the reaction SiHBr* → SiH* + Br* on Mo(321) was studied in r²SCAN+rVV10//rev-vdW-DF2 (remark: the same calculation in rev-vdW-DF2 missed its lab check; no saddle, as the path falls straight to the products), where its barrier along the proposed path, relative to the adsorbed reactant equals 0.09 eV.